Computed values

With GGA-PBEsol, we obtain for Sr2Li2HfSe5 (No. 12) (-1% biaxial strain in the (001) plane) a frequency of the lowest Γ-point optical mode (negative values denote imaginary frequencies) of 39.10 cm⁻¹.